According to HSE06, WNaCsF6 (#163) has a calculated band gap of 2.1 eV.
At the r²SCAN shifted to the HSE06 gap level, Ag2YO4 (#15) shows a refractive index at long wavelengths of 2.80, an electronic permittivity of 7.83, a refractive index at 589 nm of 2.25, a birefringence at long wavelengths of 0.245, a birefringence at 589 nm of 1.432 and an onset of direct absorption at 1 per μm of 1.71 eV.
According to r²SCAN+U, Fe5VP6O24 (#1) has a nearest neighbours (P–O) of 1.50 Å, a nearest neighbours (V–O) of 1.86 Å and a nearest neighbours (Fe–O) of 1.90 Å.
At the r²SCAN+rVV10 level, LaIBr2 (#63) shows an electron density of states mass of 1.2 m_e, an effective density of conduction states at 300 K of 3.2e+19 per cm³, a distance to the next conduction band of 0.20 eV, a hole mass of 1.1 m_e, a hole density of states mass of 1.3 m_e and an effective density of valence states at 300 K of 3.6e+19 per cm³.
At the HSE06 level, In2TlK3Br6 (#12) shows a calculated band gap of 3.5 eV.
At the r²SCAN level, ScCaBO4 (#11) shows a calculated least direct gap of 4.27 eV.
According to r²SCAN+U, U3O7F (Amm2) has a nearest neighbours (U–O) of 2.07 Å and a nearest neighbours (U–F) of 2.32 Å.
According to r²SCAN, AlPtMn2 (#119) has a colour CIELAB (L*) of 79, a colour CIELAB (a*) of -2, a colour CIELAB (b*) of 6 and a colour CIELAB (C*) of 6.
According to r²SCAN, Cd3TlO4 (#31) has a volume of 17 Å³/atom.
At the r²SCAN level, Pt2PdRu (#166) shows a volume of 15 Å³/atom.
At the r²SCAN with spin–orbit coupling level, PbP6N12H4 (#42) shows a valence spin splitting of 0.00 meV and a conduction spin splitting of 220 meV.
According to r²SCAN, Ga5CuCo6 (#71) has a states at the Fermi level of 0.37 per eV per atom.
According to r²SCAN, LaTa2Ni9 (R-3m) has a plasma frequency of 2.55 eV, a rms Fermi velocity of 2.24 ×10⁵ m/s, a resistivity times mean free path of 18.2 ×10⁻¹⁶ Ω m², a lowest plasma frequency of 2.38 eV, a highest plasma frequency of 2.86 eV and a resistivity times mean free path along best axis of 15.4 ×10⁻¹⁶ Ω m².
At the r²SCAN+rVV10 level, Hg3MgTe4 (#215) shows a bulk modulus of 42 GPa.
According to r²SCAN, K3CaAs2O8 (#12) has a nearest neighbours (As–O) of 1.68 Å, a nearest neighbours (Ca–O) of 2.30 Å and a nearest neighbours (K–O) of 2.59 Å.
According to r²SCAN, Sr4Rh (Fdd2) has a mean Bader basin volume (Sr) of 40.1 Å³ and a mean Bader basin volume (Rh) of 62.2 Å³.